According to PBEsol, interstitial C at the Σ23 (5 1̄4 3)/(5̄ 1̄3 6) asymmetric GB of bcc Mo, θ = 40.5° (MLIP stability rank 78/82 (rank 1 most stable), solute coverage 0.66 atoms/nm²) (remark: not checked against measurements) has a segregation energy from its most stable site in bulk Mo (negative if bound) of -0.14 eV.